| Compound | Case | Method | Remark | Result |
|---|---|---|---|---|
| non-crystalline Si₃N₄ with 4.3 surface NH₂ and 4.3 surface NH per square nanometer | reaction [C4H11N]* + MoO2Cl2 → [C4H11N]·MoO2Cl2 at a full inhibitor layer of butylamine (bound by BuNH2 → C4H11N*; 1.7 per nm²), less one molecule per cell,, lateral cell area 1.16 nm², under 10 Pa of gas | transition-state theory on r2SCAN+rVV10 | not checked against measurements; its edge-sharing tetrahedra may be unusually reactive; one patch of a glass that a learned potential made; the reference layer relaxed to a lower form; the slab has a lower form; with estimated vibrations | log10 of the net rate per site in s⁻¹, ignoring competing reactions (250 °C) -7.0; log10 of the net rate per site in s⁻¹, ignoring competing reactions (400 °C) -4.1; log10 of the net rate per site in s⁻¹, ignoring competing reactions (550 °C) -3.3 |
| amorphous SiO₂ after drying, with exposed, strained Si and a free OH coverage of 1.4 per nm² | reaction SiH3Cl → SiH3* + Cl* (opening one of the surface's Si-O bonds), lateral cell area 1.45 nm², under 10 Pa of gas | transition-state theory on ωB97M-V//r2SCAN+rVV10 | r2SCAN+rVV10 missed its lab check on sticking probabilities; an unconfirmed saddle; one patch of a glass that a learned potential made; the product can fall back, so it assumes a further step that takes 1 s; the slab has a lower form; with estimated vibrations | log10 of the net rate per site in s⁻¹, ignoring competing reactions (150 °C) 1.2; log10 of the net rate per site in s⁻¹, ignoring competing reactions (250 °C) -0.2; log10 of the net rate per site in s⁻¹, ignoring competing reactions (350 °C) -2.1; log10 of the net rate per site in s⁻¹, ignoring competing reactions (450 °C) -3.6 |
| bare W(110) | reaction Hf(NMe2)4 → C8H23HfN4* + H* (by C-H scission; Hf(NMe2)4 = tetrakis(dimethylamido)hafnium) at a full inhibitor layer of acetylacetone (enol) (bound by Hacac → C5H7O2* + ½ H2; 2.7 per nm²), less one molecule per cell,, 1.48 nm² cell, gas at 10 Pa | transition-state theory on rev-vdW-DF2//r2SCAN+rVV10 | not checked against measurements; assumes that the H is carried off; with estimated vibrations | log10 of the net rate per site in s⁻¹, ignoring competing reactions (150 °C) -1.5; log10 of the net rate per site in s⁻¹, ignoring competing reactions (250 °C) -2.5; log10 of the net rate per site in s⁻¹, ignoring competing reactions (350 °C) -3.2 |
| bare Ru(0001) slab | reaction Ru(tmm)(CO)3 → Ru(tmm)(CO)2* + CO* (Ru(tmm)(CO)3 = tricarbonyl(trimethylenemethane)ruthenium) at a full inhibitor layer of 1-hexyne (bound by BuCCH → C6H9* + ½ H2; 6.3 per nm²), lateral cell area 1.57 nm², under 10 Pa of gas | transition-state theory on optB88-vdW//r2SCAN+rVV10 | not checked against measurements; from a constrained structure, not a true saddle; the final products' energy is unknown; with estimated vibrations | log10 of the net rate per site in s⁻¹, ignoring competing reactions (150 °C) -88.9; log10 of the net rate per site in s⁻¹, ignoring competing reactions (250 °C) -72.2; log10 of the net rate per site in s⁻¹, ignoring competing reactions (350 °C) -60.7 |
| clean TiN(100) surface | reaction [C4H12NSi]* + Zr(NMe2)4 → NMe2* + [C4H12NSi]Zr(NMe2)3* (Zr(NMe2)4 = tetrakis(dimethylamido)zirconium) at a full inhibitor layer of bis(dimethylamino)dimethylsilane (bound by SiMe2(NMe2)2 → SiC4H12N* + C2H6N*; 1.1 per nm²), lateral cell area 1.78 nm², under 10 Pa of gas | transition-state theory on rev-vdW-DF2//r2SCAN+rVV10 | not checked against measurements; a higher saddle may lie on the way; from a constrained structure, not a true saddle; other bonds change too; the product can fall back, so it assumes a further step that takes 1 s; with estimated vibrations | log10 of the net rate per site in s⁻¹, ignoring competing reactions (150 °C) -34.6; log10 of the net rate per site in s⁻¹, ignoring competing reactions (250 °C) -29.7; log10 of the net rate per site in s⁻¹, ignoring competing reactions (350 °C) -27.8 |
| amorphous Al₂O₃ film surface with an areal OH density of 7.2/nm² | reaction O-H* + MoO2Cl2 → O-MoO2Cl* + HCl at a full inhibitor layer of butyltrihydroxysilane (bound by Si(nBu)(OH)3 + OH* → SiC4H11O3* + H2O; 3.6 per nm²), less one molecule per cell,, lateral cell area 1.11 nm², under 10 Pa of gas | transition-state theory on r2SCAN+rVV10 | not checked against measurements; an unconfirmed saddle; one patch of a glass that a learned potential made; the separated products may be too high; the slab has a lower form; with estimated vibrations | log10 of the net rate per site in s⁻¹, ignoring competing reactions (250 °C) 4.2; log10 of the net rate per site in s⁻¹, ignoring competing reactions (400 °C) 4.1; log10 of the net rate per site in s⁻¹, ignoring competing reactions (550 °C) 3.9 |
| amorphous HfO2 with 6.7 OH per nm² | reaction C4H12NOSi* + H2O → C4H13NOSi + OH* at a full inhibitor layer of bis(dimethylamino)dimethylsilane (bound by SiMe2(NMe2)2 + H* → SiC4H12N* + C2H7N; 1.7 per nm²), 1.19 nm² cell, gas at 10 Pa | transition-state theory on rev-vdW-DF2//r2SCAN+rVV10 | r2SCAN+rVV10 missed its lab check on layers' densities and losses; one patch of a glass that a learned potential made | log10 of the net rate per site in s⁻¹, ignoring competing reactions (150 °C) -3.5; log10 of the net rate per site in s⁻¹, ignoring competing reactions (250 °C) -1.4; log10 of the net rate per site in s⁻¹, ignoring competing reactions (350 °C) -0.1; log10 of the net rate per site in s⁻¹, ignoring competing reactions (450 °C) 0.5 |